1. MnTiF6 in R-3, #148: r2SCAN+U calculated Eg 2.8 eV
2. V2O5 in Cc: DFT-r2SCAN slope of Eg versus pressure -6.8 meV/GPa, calculated volume deformation potential of the band gap aV 0.14 eV, calculated slope of the minimum direct gap vs. ln(V/V0) 0.64 eV, B 19.8 GPa; vs measured: V2O5 (Pmmn): bulk modulus = 50 GPa
3. Sr3Fe2PtO9 in P-3m1, #164: r2SCAN+U formation energy per atom -2.1 eV/atom
4. Sr2CeCu2Se5 in C2/m, #12: r2SCAN shifted to the HSE06 gap n (E ∥ c, λ = 589 nm) 2.70, index of refraction for 589 nm light polarized perpendicular to the bc-plane 2.74, b-axis refractive index at 589 nm 2.93